Formula & System & Functional & Remark & Result \\
\hline
dissociation of adsorbed SiH$_2$CH$_3$ into adsorbed CH$_3$ and SiH$_2$ on Si/Ti-terminated C54-TiSi$_2$(131) (axis setting a < b < c) & - & r2SCAN+rVV10//rev-vdW-DF2 & not checked against measurements & reaction energy with each species adsorbed separately 0.10 eV \\
elementary step H$_2$* → 2 H* on the Al/Ni-terminated (110) surface of NiAl bearing 8.5 preadsorbed CH$_3$ per nm² & 0.94 nm² surface supercell & rev-vdW-DF2 & not checked against measurements & reaction energy with each species adsorbed separately -0.34 eV \\
dissociation of adsorbed Ti(C$_6$H$_6$) into adsorbed Ti and adsorbed C$_6$H$_6$ on the mixed N/Ti-terminated TiN(100) surface & - & RPBE//rev-vdW-DF2 & this method puts whole depositions too far uphill & reaction energy with each species adsorbed separately 1.91 eV \\
bond cleavage in CH$_3$CH$_2$OH* yielding CH$_3$CHOH* and H* on the (111) facet of Ir after preadsorption of 1.9 C5H4Et per nm² & 1.61 nm² surface supercell & r2SCAN+rVV10//rev-vdW-DF2 & not checked against measurements & reaction energy with each species adsorbed separately -0.16 eV \\
reaction Ta((CH3)3CN)(N(CH3)2)2(NH3)* → Ta((CH3)3CN)(N(CH3)2)2(NH2)* + H* on N-terminated ε-TaN(10-11) & - & RPBE//rev-vdW-DF2 & this method puts whole depositions too far uphill & reaction energy with each species adsorbed separately -1.30 eV \\
dissociation SiHCl$_3$* → SiHCl$_2$* + Cl* on the mixed Ni/Si-terminated NiSi(111) surface precovered with 1.9 dmap per nm² & 1.54 nm² cell, dmap: 1-dimethylamino-2-propoxide & RPBE//rev-vdW-DF2 & not checked against measurements; the layer has a lower arrangement that the search missed & reaction energy with each species adsorbed separately -1.26 eV \\
N,N'-dimethylacetamidinate (Me-amd) dissociation Al(Me-amd)(C$_2$H$_5$)$_2$* → Al(C$_2$H$_5$)$_2$* + Me-amd* on Al/Ru-terminated RuAl(110) & Me-amd: N,N'-dimethylacetamidinate & RPBE//rev-vdW-DF2 & this method puts whole depositions too far uphill & reaction energy with each species adsorbed separately -0.58 eV \\
the reaction cyclo[C(O)CCH2CHCHCHCHCH]* + O* → cyclo[C(O)CCH2CHCHCCHCH]* + OH* on Rh(100) & - & rev-vdW-DF2 & not checked against measurements & reaction energy with each species adsorbed separately -0.21 eV \\
AlCl2–Cl bond-breaking step AlCl3* → AlCl2* + Cl* on Al-terminated D023-ZrAl3(110) & - & RPBE//rev-vdW-DF2 & this method puts whole depositions too far uphill & reaction energy with each species adsorbed separately -0.08 eV \\
amorphous GeSe & reaction Ge-Ge + NH3 → Ge-NH2 + H-Ge of one molecule with one Ge-Ge bond, at one 2.64 Å bond picked as typical, with the attacked Ge bonded to 2 Se and 1 Ge, and the leaving Ge to 2 Se and 2 Ge at angles of 109°, 111° and 131° to the bond & rev-vdW-DF2 on r2SCAN+rVV10 geometries & the same calculation in r2SCAN+rVV10 missed its lab check on reaction energies; a learned potential made the glass; other bonds change too; includes a lasting rearrangement of the glass & Δ$_r$E relative to the infinitely separated molecule and glass, negative if exoergic 2.00 eV \\
La$_2$O$_3$ glass & reaction La-O + HCl → La-Cl + H-O of one molecule with one La-O bond, for one 2.33 Å La–O bond chosen for its low-energy transition state, attacked La coordinated by 5 O, leaving O by 3 La, La–O–La angles 104° and 141° to that bond & PBE0-D3(BJ) on r2SCAN+rVV10 geometries & the same calculation in r2SCAN+rVV10 missed its lab check on reaction energies; a learned potential made the glass; other bonds change too; the search is unsure in glasses with a metal; the molecule falls apart with no barrier; the attacked bond doesn't fully break & Δ$_r$E relative to the infinitely separated molecule and glass, negative if exoergic -3.01 eV \\
Zn$_2$SiO$_4$ glass & reaction Si-O + NH3 → Si-NH2 + H-O of one molecule with one Si-O bond, minimum over the sampled bonds of this type & PBE0-D3(BJ) on r2SCAN+rVV10 geometries & the same calculation in r2SCAN+rVV10 missed its lab check on reaction energies; a learned potential made the glass; the search is unsure in glasses with a metal & Δ$_r$E relative to the infinitely separated molecule and glass, negative if exoergic -0.32 eV \\